First-principles data

With r²SCAN, we obtain for HfIrZn₁₁ [C2/m, #12] a reflectivity for light of wavelength 450 nm of 52 %, a reflectivity for light of wavelength 550 nm of 54 %, a reflectivity for light of wavelength 633 nm of 58 % and a reflectivity for light of wavelength 650 nm of 58 %.